{"formula": "SrGe2I3Br3", "sg": "Cm", "xc": "HLE16", "remark": "doubtful", "hole mass (harmonic mean over directions) [m_e]": 1.621}
{"formula": "triclinic RaI4", "sg": "P-1", "xc": "GGA-PBEsol", "hole mass (harmonic mean over directions) [m_e]": 0.993, "shear modulus (Hill average) [GPa]": 5.43, "Young's modulus (Hill average) [GPa]": 14.35, "Poisson's ratio (Hill average)": 0.323, "longitudinal speed of sound in a polycrystal [km/s]": 1.901}